r2SCAN+rVV10 run on a 3-layer stack of InSe in AbbA BccB CaaC stacking, sites lettered from the bottom, anions in capitals, doped by two symmetric gates, carriers at 300 K, atoms held fixed (remark: not checked against measurements) finished: carrier fraction in layer 1 (counted from the bottom) at 3×10¹³ cm⁻² hole doping = 0.29, carrier fraction in layer 2 (counted from the bottom) at 3×10¹³ cm⁻² hole doping = 0.43, carrier fraction in layer 3 (counted from the bottom) at 3×10¹³ cm⁻² hole doping = 0.28, carrier fraction in layer 1 (counted from the bottom) at 1×10¹³ cm⁻² hole doping = 0.27, carrier fraction in layer 2 (counted from the bottom) at 1×10¹³ cm⁻² hole doping = 0.47, carrier fraction in layer 3 (counted from the bottom) at 1×10¹³ cm⁻² hole doping = 0.26
r2SCAN+rVV10 run on AlEt3 adsorbed on bare rutile SnO2(110), coverage 0.78 per nm², intact (remark: the gap nearly closes, so it's sensitive to the cell and method; at best metastable, as a reacted form is lower in r2SCAN+rVV10) finished: dispersion component of the adsorption energy from the nonlocal correlation functional = -0.61 eV
r2SCAN+rVV10 run on rearranged configuration of a-InGaZnO₄ with surface OH after HF adsorption at 6.9 molecules/nm², 1.16 nm² cell (remark: a rebuilt layer, which a real surface needn't reach; one patch of a glass that a learned potential made) finished: pre-modification mean Bader charge of surface Ga that becomes bonded to 1 added F = 1.95 e, mean net atomic charge (Bader) after modification, surface Ga with 1 added F neighbors = 2.02 e, avg. Ga-O back bond length, surface before modification, intact bonds, surface Ga with 1 added F = 1.861 Å, dbb(Ga–O), mean over intact back bonds, after modification, surface Ga bonded to 1 added F = 1.882 Å
scalar-relativistic r2SCAN run on an isolated pair of neutral Ga and Ba atoms, lowest electronic state found, head-on collision, by centre-of-mass energy (remark: not checked against measurements) finished: r_min(E = 1000 eV) = 0.659 Å, r_min(E = 3000 eV) = 0.4672 Å
r2SCAN-D4/SMD//B3LYP-D4 run on hydrolytic scission of the Si–N linkage of SiF₃-N(SiH₃)₂, a molecular model of silicon nitride, facilitated by F⁻ in aqueous medium, 3 further explicit waters, etchant at 1 mol/L, associative path (remark: this method missed its lab check) finished: Gibbs free energy of association of the separated reactants into the reactant complex at 25 °C = 34.2 kJ mol⁻¹, G_rel of the 1st intermediate (adduct, T = 25 °C, referenced to separated reactants) = -34.6 kJ mol⁻¹, Gibbs energy at 25 °C of the second transition state, where the silicon–oxygen bond forms, referenced to infinitely separated reactants = -15.2 kJ mol⁻¹, relative free energy at 25 °C of the adduct formed as the second intermediate, with the sum of the isolated reactants set to zero = -25.1 kJ mol⁻¹, Gibbs energy ΔG at 25 °C of the third intermediate (an adduct) referenced to infinitely separated reactants = 9.5 kJ mol⁻¹, Gibbs free energy of TS4 (Si–F cleavage and H transfer) relative to the separated reactants at 25 °C = 20.5 kJ mol⁻¹
PBEsol ΔSCF on r2SCAN+rVV10 geometries run on α-cristobalite SiO₂(101) at a surface fluorine coverage of 4.9 nm⁻², surface Si atom (bonded to 4 O; 2.4 Å below the surface's top heavy atom; one of 4 alike) (remark: its lab check passed, but had no case like this) finished: Si 2p3/2 core-electron binding energy (CEBE) relative to vacuum after calibration to a single measured line = 109.54 eV, Si 2p3/2 binding energy shift relative to the substrate peak = 0.04 eV
rev-vdW-DF2 run on MoCl5 adsorbed on Si-terminated tetragonal MoSi2(112) (remark: some starts fell apart, so it may be short-lived) finished: ΔZPE_ads = 0.02 eV, adsorbate net charge from Bader charge analysis = -2.03 e, ΔΦ_ads at an area of 1.24 nm² per adsorbate = 0.68 eV, ω_max of the adsorbate (harmonic) = 314 cm^-1
r2SCAN with HSE06 band edges + a polaron self-interaction correction run on Al7BN8 (Cm), Y on B's site, an ordered alloy (remark: the carriers may be the host's own; less sure for a partly filled d or f shell; the host's gap may be too narrow) finished: (+/0) level relative to the valence band maximum = 0.14 eV, (+/0) level's depth below the conduction band minimum = 4.95 eV
rev-vdW-DF2 run on hydrogen-terminated Si(001) 2×1 surface, band of the Ge-H stretch of GeH bonded to B, Ge and two Si (one mode per cell) at the reacting site after the step BH3(g) + H* → BH2* + H2(g) (at a surface Ge atom next to Ge), 2.4 nm² cell (remark: the product may have lower forms) finished: harmonic vibrational frequency = 1929 cm^-1
r2SCAN ΔSCF on r2SCAN+rVV10 geometries run on Ir(111) with one fcc-bound O atom per four top-layer Ir atoms (2×2 periodicity), surface O atom (bonded to 3 Ir, and to Zr of the adsorbate; 0.1 Å above the adsorbate-free surface's top heavy atom) beside intact adsorbed Zr(NMe2)4, coverage 0.98 per nm² (remark: its lab check passed, but had no case like this) finished: O 1s binding energy (referenced to the Fermi level, calibrated to one measured line) = 530.33 eV
LAK on r2SCAN geometries run on Ga₂O₃ (amorphous), O atom (bonded to 3 Ga; 2.85 Å from the defect) at interstitial H (charge +1; as a hydroxyl; nearest metals Ga at 2.4 Å, Ga at 2.5 Å, Ga at 3.0 Å, Ga at 3.3 Å and Ga at 3.4 Å) (remark: such values missed their lab check; a learned potential made the glass) finished: ¹⁷O quadrupole coupling C_Q (eQV_zz/h) = 6.05 MHz
r2SCAN meta-GGA run on polar Pca2₁ phase of Hf₀.₅Zr₀.₅O₂ with 6.25 cat.% Ce, (001) film at 0% biaxial strain, one quasi-random Hf15Zr15Ce2O64 cell (remark: not checked against measurements) finished: average low-frequency dielectric constant at constant strain = 24.9, static dielectric constant normal to the film at fixed strain = 26.3, ε∞ (mean) = 5.01, static k value along the long a-axis at fixed strain = 21.5, ε22(0), electronic plus ionic, at fixed strain = 26.9, ε33^S (static, polar axis c) = 26.3
B2GP-PLYP-D3(BJ)//ωB97X-D3(BJ) run on gas-phase ion-pair formation e⁻ + Si(iBu)F2 → SiF2⁻ + iBu⁺ (rearranged) + e⁻ (remark: not checked against measurements) finished: thermochemical threshold at 0 K = 7.86 eV
r2SCAN with semicore states run on amorphous In-Ga-Zn-O (In:Ga:Zn = 2:1:1), 36 In atoms, defect-free, quenched sample 1 (remark: such values missed their lab check, which had only other elements; a learned potential made the glass) finished: average absolute nuclear quadrupole coupling constant C_Q of ¹¹⁵In across all sites = 219 MHz, mean absolute value of C_Q (e²qQ/h) for ¹¹⁵In in the 24 InO5 polyhedra = 225 MHz, mean absolute value of C_Q (e²qQ/h) for ¹¹⁵In in the 11 InO6 polyhedra = 207 MHz
harmonic transition-state theory on RPBE//rev-vdW-DF2 run on cyclo[CH(SiH₃)CHCHCHCH]* → C5H5* + SiH₃* on the Si-terminated (011) surface of MnP-type RhSi (b < a < c) (remark: it probably has a faster way to split; only an estimate, as no saddle converged) finished: log10 kb (s⁻¹ per site, unit coverages) at 300 °C = 3.0, log10 of the probability of reaction per surface impingement from the gas at 300 °C = -7.9
ωB97M-V/SMD//B3LYP-D4 with no outer waters run on the aqueous conversion of [Sc(C2O4)(H2O)5]⁺ (capped trigonal prismatic, singlet, ligand bound by 2 carboxyl O) to [Sc(C2O4)(H2O)6]⁺ (square antiprismatic, singlet, ligand bound by 2 carboxyl O), balanced by liquid water; ligand, in any protonation state: oxalate (remark: not checked against measurements) finished: standard Gibbs free energy change at 25 °C = 10.9 kJ mol⁻¹
DFT-LDA run on antiparallel-stacked SnSe₂ bilayer in the AbC AcB configuration, under a vertical pressure of 8 GPa, sites lettered from the bottom, anions in capitals (remark: not checked against measurements) finished: van der Waals gap (distance between facing atomic planes) = 2.204 Å, out-of-plane potential difference (top minus bottom, in vacuum) = 81.3 mV, rigid-layer shear mode frequency = 37.5 cm^-1, layer-breathing phonon frequency with the layers treated as rigid = 64.8 cm^-1, average electrostatic potential at the top-layer atoms relative to the bottom-layer atoms = 89.9 mV
B2GP-PLYP-D3(BJ)//ωB97X-D3(BJ) run on the gas-phase dissociative ionization e⁻ + Cu(O2CH)2 → Cu(O2CH)⁺ + O2CH + 2 e⁻ (remark: not checked against measurements) finished: thermochemical threshold at 0 K = 12.83 eV
LAK + Boltzmann transport with a constant mean free path run on D022 TaNi₃, r2SCAN structure (remark: the same calculation in r2SCAN missed its lab check) finished: effective carrier density derived from the magnitude of the averaged Hall coefficient at 295 K = 5.12 ×10²² cm⁻³, Hall mobility per nm of mean free path at 295 K = 0.898 cm² V⁻¹ s⁻¹
r2SCAN meta-GGA run on amorphous In-Ga-Zn-O (In:Ga:Zn = 2:2:1), Ga atom (bonded to 4 O; 3.06 Å from the defect) at interstitial H (charge -1; as H on metal; nearest metals Ga at 1.7 Å, Zn at 1.8 Å, Zn at 2.7 Å, Ga at 3.0 Å and Ga at 3.1 Å) (remark: such values missed their lab check; a learned potential made the glass; usually not the lowest form at this charge; the sign means little, as η is near 1) finished: nuclear quadrupole coupling constant C_Q of ⁷¹Ga = -18.4 MHz, EFG asymmetry parameter η = 0.97
r2SCAN meta-GGA run on Mo (Im-3m), under a constant hydrostatic tension of 2 GPa, in shear on (112) along [-1-11], other stresses relaxed, stress and strain counted from the hydrostatic state (remark: not checked against measurements) finished: ideal shear strength τ_max (first peak of true stress vs. strain) = 16.2 GPa, critical engineering shear strain at the stress peak = 17.5 %
r2SCAN meta-GGA run on Ga-site Al with added H close to the a-HfO₂/a-InGaZnO₄ interface, 1.0 Å into the amorphous InGaZnO4 from interface 1 (remark: one site in one model; shallow levels aren't counted) finished: Fermi-level-independent charge state in the band gap of amorphous InGaZnO₄ = 1 e
r2SCAN+rVV10 run on H-adsorbed Ni(100) (θ = 4.2 H/nm², initially adsorbate-free surface), 0.96 nm² cell (remark: a rebuilt layer, which a real surface needn't reach; from a provisional projection) finished: initial-state average ICOHP of the back bonds to Ni left unbroken, for surface Ni that gains 1 added H neighbours = -1.15 eV, average back-bond ICOHP to Ni after surface modification (unbroken bonds, surface Ni with 1 added H) = -0.97 eV
HSE06 hybrid DFT run on amorphous In-Ga-Sn-Zn oxide (In:Ga:Sn:Zn = 2:1:1:2) (remark: a learned potential made the glass; not checked against measurements) finished: valence band maximum (VBM) composition, In part = 2 %, valence band maximum (VBM) composition, Ga part = 1 %, valence band maximum (VBM) composition, Sn part = 0 %, valence band maximum (VBM) composition, Zn part = 13 %, valence band maximum (VBM) composition, O part = 84 %
DD-r2SCAN run on AlN, Al vacancy next to a Zr atom occupying an Al lattice site, in its lowest form at each charge (remark: not checked against measurements) finished: (-/2-) level relative to the valence band maximum = 3.05 eV, linear pressure coefficient of ε(-1/-2) − E_VBM = 4 meV/GPa, pressure coefficient of the (-1/-2) transition level relative to the conduction band, as depth below the CBM = 40 meV/GPa
PBE0-D3(BJ)/SMD//B3LYP-D4 run on aqueous Si–O hydrolysis (cluster: Si(OH)F₂-OSiH₃, model for: SiO₂, reagent: H2O, assisting species: HF), 3 further explicit waters, etchant at 1 mol/L, associative path (remark: this method missed its lab check; the change with temperature is unreliable) finished: base-10 logarithm of the per-bond Eyring rate in s⁻¹ at 80 °C and an etchant concentration of 1 mol L⁻¹ = 3.3
r2SCAN+rVV10 run on free-standing (101) slab of polar orthorhombic (Pca21) ZrO₂ with 8 cation layers, polar axis c, with 2 × (OH⁻ added on the positive face and H⁺ added on the negative face) per 37 Å² cell (remark: not checked against measurements; it may have no barrier to the lower form; sensitive to the arrangement of H; only metastable; the k-mesh can miss a band edge) finished: ionisation potential at the positive polar surface = 5.69 eV, IE of the P⁻ face = 5.45 eV, EA (positive polar face) = 1.72 eV, electron affinity E_vac − EC on the side with negative bound polarization charge = 1.48 eV, computed band-gap energy (counting any surface states) = 3.97 eV
HSE06 (partly with r2SCAN force constants) + T-matrix and Boltzmann transport run on 3C-SiC, W atom occupying a C lattice site, charge +4, W relaxed off the site, like an interstitial beside a vacancy, no free-carrier scattering, 1e20 defects/cm³ (remark: the same calculation in r2SCAN missed its lab check on dopants that give free carriers; the defect's scattering is probably a little low; may not be converged in the phonon mesh) finished: lattice thermal conductivity κL at 200 K = 120 W m-1 K-1, lattice thermal conductivity κL at 400 K = 89.2 W m-1 K-1, lattice thermal conductivity κL at 600 K = 73.3 W m-1 K-1
RPBE//rev-vdW-DF2 run on SiH₃N(CH₃)₂* → N(CH₃)₂* + SiH₃* on the Si-terminated C49-TiSi₂(021) surface (a < c < b) (remark: not checked against measurements; the surface itself rearranges) finished: reaction energy with each species adsorbed separately = -0.65 eV
ωB97X-D3(BJ) run on gaseous Hf(vinyl)(OMe)3, name: trimethoxo(vinyl)hafnium finished: energy of zero-point vibrations = 4.515 eV
transition-state theory on HSE06-D3(BJ)//r2SCAN+rVV10 run on amorphous Al₂O₃ with 7.2×10¹⁴ OH/cm², reaction O-H* + Mo(PhEt)2 → O-Mo(PhEt)(PhEt·H)* (Mo(PhEt)2 = bis(ethylbenzene)molybdenum) at a full inhibitor layer of butylphosphonic acid (bound by BuPO3H2 + OH* → PC4H10O3* + H2O; 5.4 per nm²), 1.11 nm² cell, gas at 10 Pa (remark: not checked against measurements; a surface atom is drawn up, over an unknown barrier; crowded by its periodic images; from a constrained structure, not a true saddle; one patch of a glass that a learned potential made; the reference layer relaxed to a lower form; the slab has a lower form; with estimated vibrations) finished: log k (base 10, k in s⁻¹) for the surface reaction from the adsorbed state at 250 °C = -143.8
scalar-relativistic r2SCAN run on an isolated pair of neutral Zr and Pd atoms, lowest electronic state found, classical scattering by the repulsive part of the potential, Pd striking Zr at rest, by laboratory energy (remark: not checked against measurements) finished: elastic stopping cross section at 217 eV = 492 eV Å², elastic stopping cross section at 650 eV = 978 eV Å², elastic stopping cross section at 2167 eV = 1910 eV Å², elastic stopping cross section at 6500 eV = 3040 eV Å²